{"compound": "tetragonal SrTiO3", "system": "cobalt-for-titanium substitution (Co_Ti), charge -2, spin 3/2, about Ci symmetry, nucleus: Ti with 6 O at 1.82 to 2.05 Å, 3.85 Å from the atom with the most spin, mean of 2 alike", "method": "HSE06", "remark": "hardly checked against measurements for such a metal; some of the distortion may be the host's own", "⁴⁷Ti principal hyperfine coupling constant (smallest in magnitude) [MHz]": -0.83, "intermediate-magnitude principal value of the ⁴⁷Ti hyperfine tensor [MHz]": -0.91, "⁴⁷Ti principal hyperfine coupling constant (largest in magnitude) [MHz]": -1.49, "core spin-polarisation contribution to the ⁴⁷Ti Fermi contact term [MHz]": 0.23}
{"compound": "monoclinic HfO2", "space_group": "P21/c", "system": "S on O's site next to Ti on Hf's site, charge -2, spin 1, on the O site with 3 Hf at a mean 2.08 Å, about C1 symmetry, nucleus: Ti with 6 O at 2.16 to 2.31 Å and 1 S at 2.33 Å, part of the defect and with the most spin", "method": "HSE06", "remark": "transition-metal guests' couplings missed their lab check; much of the isotropic part may be the PAW potential's error; the orbital term is left out, and may be large", "⁴⁷Ti principal hyperfine coupling constant (smallest in magnitude) [MHz]": 30.7, "intermediate-magnitude principal value of the ⁴⁷Ti hyperfine tensor [MHz]": 39.0, "⁴⁷Ti principal hyperfine coupling constant (largest in magnitude) [MHz]": 40.0, "core spin-polarisation contribution to the ⁴⁷Ti Fermi contact term [MHz]": 47.3}